Crystal  Space group  Case  Theory  Remark  Volume [Å³ per atom]
Pt3Ag2Cu  P-3m1  -1% uniaxial strain along [11-20]  EAM (force field)  -  14.6
In5B2Sb7  I-4m2, tetragonal  -  DFT (r2SCAN)  -  29.9
GaGeS  R-3m, rhombohedral  -  rev-vdW-DF2  -  22.6
Mn4HgSTe4  R3m, rhombohedral  -  DFT (r2SCAN)  not the ground state  30.8
cesium lithium zinc telluride (CsLiZnTe2)  I-4m2, tetragonal  -  DFT (PBEsol)  -  30.1
calcium palladium aluminum germanide (Ca3PdAl3Ge2)  P-62m, hexagonal  -  DFT (r2SCAN)  -  20.4
Ba2ZnO2Br2  C2/m, monoclinic  -  HISS+SOC  -  24.9
potassium thorium antimonide (K2ThSb2)  P-3m1, trigonal  -  DFT (PBEsol)  -  37.0
Sc6Bi2SbS3  C2/m, monoclinic  -  r²SCAN+D3(BJ)-ATM+SOC  -  21.4
PtMg2  Fm-3m  -  r²SCAN+SOC  -  20.0
TiMo2Cr  P4/mmm  -  hybrid DFT (HSE06)  -  14.5
intermetallic Mg3Zr2Ru  P4/mmm, tetragonal  -  r²SCAN+SOC  -  20.7